| formula | symmetry | case | functional | result |
|---|---|---|---|---|
| LaFe2Ga | P63/mmc | - | HSE06 | net moment 1.1 μB/atom |
| C2F6S | P21/m | - | evGW0@r²SCAN | theoretical band gap 9.4 eV |
| Hf$_{2}$Zr$_{3}$Se$_{4}$Te$_{6}$ | Cm, #8 | -1.5% uniaxial strain along [100] | r²SCAN+D3(BJ) | longest distance from Hf to its first shell of neighbours 2.915 Å; mean transverse strain 0.353 % |
| LuIn$_{3}$C$_{3}$ | P6$_{3}$/mmc, #194 | - | HISS | volume 16 Å³/atom |